Calculated properties

crystal, space group, functional, result
TcZr6As2, "P-62m, No. 189", DFT (r2SCAN), ΔHf -0.75 eV/atom
CaCu5-type Pt5Sr, -, DFT (r2SCAN), frequency of the highest optical mode at q = 0 neglecting LO–TO splitting 207 cm-1; wavenumber of the softest optical phonon 64 cm-1; vibrational frequency of strontium moving in phase with its own copies 117 cm-1
GaLiO2, "Pmc2_1, No. 26", DFT (r2SCAN), electron band mass 0.39 m_0
Ga3AsS3, Amm2, DFT (r2SCAN), electron band mass 0.21 m_0
HfNiSe2, "P3m1, No. 156", DFT (r2SCAN), low-frequency dielectric constant 11.9
CsBrCl4, C2/m, r2SCAN+rVV10, volumetric mass density 3.09 g cm⁻³; energy above the convex hull of competing phases 14 meV atom⁻¹; cohesive energy of the solid 2.20 eV/atom
AuPd3SrK, "R3m, No. 160", DFT (r2SCAN), resistivity ρ at 300 K 27.4 μΩ·cm
InNaSe2, "R-3m, No. 166", DFT (r2SCAN), low-frequency dielectric constant 16.1
TiAu2Zn, Fm-3m, DFT (PBE), ΔHf -0.36 eV/atom
GaYSb2O8, "P2/c, No. 13", hybrid DFT (HSE06), net magnetization 0.00 Bohr magnetons per atom
HfOF2, "R-3m, No. 166", DFT (r2SCAN), net magnetization 0.00 Bohr magnetons per atom
GaCuMg, "Pnma, No. 62", r2SCAN+rVV10, volumetric mass density 5.57 g cm⁻³; cohesive energy of the solid 3.17 eV/atom; DOS(EF) 0.29 per eV per atom
TaCsO3, "Fd-3m, No. 227", DFT (r2SCAN), volume per atom 16.0 Å^3/atom
Tl3NbO4, P63, hybrid DFT (HSE06), calculated min. direct gap 2.88 eV; calculated Eg^SOC 2.71 eV
InY3H4, "P4/mmm, No. 123", DFT (r2SCAN), volume per atom 15.3 Å^3/atom
ZnNaAs, "Pnma, No. 62", r2SCAN with spin-orbit coupling, r2SCAN spin splitting at the valence band maximum 0.000 meV; r2SCAN Rashba coefficient αR at the valence band maximum 0.00 eV Å; spin splitting at the bottom of the conduction band with the r2SCAN meta-GGA 0.000 meV; Rashba parameter at the conduction band minimum (r2SCAN) 0.00 eV Å; valley splitting at the valence band maximum (r2SCAN) 0.000 meV